First-principles data

r²SCAN+rVV10 with HSE06 band edges predicts that cubic Si(110) on a cubic ZnS(110) substrate has a valence offset (film less substrate) of 1.69 eV and a conduction offset (film less substrate) of -0.60 eV. Experiment gives the interface of Si with ZnS a valence band offset of 1.7 eV (in size, (001) face, Si(001) substrate).
r²SCAN+rVV10 with HSE06 band edges predicts that tetragonal ZnP₂(001) on a trigonal Nd₂O₂Se(0001) substrate (remark: 4f levels left out) has a valence offset (film less substrate) of 0.48 eV and a conduction offset (film less substrate) of -0.38 eV.
r²SCAN+rVV10 with HSE06 band edges gives perovskite LaRhO₃(110) on a hexagonal MoS₂(0001) substrate a valence offset (film less substrate) of 0.02 eV and a conduction offset (film less substrate) of 0.72 eV.
r²SCAN+rVV10 with HSE06 band edges predicts that tetragonal BaMoO₄(001) on a hexagonal MoSe₂(0001) substrate has a valence offset (film less substrate) of -2.66 eV and a conduction offset (film less substrate) of 1.47 eV.